Simulation summary

| crystal | space group | method | bulk modulus [GPa] |
|---|---|---|---|
| AgNiP (silver nickel phosphide) | F$\bar{4}$3m, #216 | PET-OMat-S (machine-learned potential) | 118 |
| ordered Ta$_{0.5}$Nb$_{0.5}$PtS$_3$Se | Cm, #8 | rVV10 | 49 |
| RbAgTl$_2$BrCl$_3$ | Pm, #6 | PET-OMAD-S (machine-learned potential) | 14 |
| CaAg$_2$GaS$_4$ (calcium silver gallium sulfide) | I$\bar{4}$2m, #121 | MACE-MPA-0 (machine-learned potential) | 53 |